Formula  Case  Method  Mean in-plane Young's modulus of the sheet [N/m]
GeSSe  sheet  DFT-LDA  45.96
Se4 Te2 W3  free-standing 2D crystal  DFT (PBE)  104.3
HfS2  sheet  DFT (PBE)  84.36
FePTe3  sheet  DFT (PBE)  61.37
Hf3 S3 Se2 Te1  free-standing 2D crystal  CHGNet 0.3.0 (machine-learned potential)  29.20
Ga6Te2SSe3  sheet  PET-MAD-S 1.6 (machine-learned potential)  67.74
Ba1 F1 I1  free-standing 2D crystal  DFT (PBEsol)  38.68
Hf1 Se2  free-standing 2D crystal  CHGNet 0.3.0 (machine-learned potential)  22.75
B1 P1  free-standing 2D crystal  DFT (PBEsol)  136.4
Al1 P1  free-standing 2D crystal  revPBE+D3(BJ)  57.03
Cl3 Sc1  free-standing 2D crystal  MACE-MPA-0 (machine-learned potential)  19.92
Br6 Cd2 Pb1  free-standing 2D crystal  DFT (PBEsol)  20.88